First-principles data

Si$_2$NCl$_5$ (P2$_1$/c) by r2SCAN+rVV10 → valence-band separation E$_{v1}$ − E$_{v2}$ 0.00 eV
Tl3YSc2Se6 (C2/m) by r2SCAN+rVV10 → valence-band separation E$_{v1}$ − E$_{v2}$ 0.98 eV
Li$_3$PmBi$_2$S$_6$ (C2/m) by r2SCAN → valence-band separation E$_{v1}$ − E$_{v2}$ 0.70 eV
CsKGeTeS2 (C2/m) by r2SCAN+rVV10 → valence-band separation E$_{v1}$ − E$_{v2}$ 0.19 eV